First-principles data

1. carbon interstitial at the Σ75 asymmetric grain boundary (3 -4 0)/(2 -11 10) in face-centered cubic copper, misorientation angle 52.2°, rank 10 among 70 sites, lowest MLIP energy first, solute density 1.04 nm⁻²: GGA-PBEsol (remark: not checked against measurements) segregation energy relative to the most stable bulk Cu site (negative = bound) -0.73 eV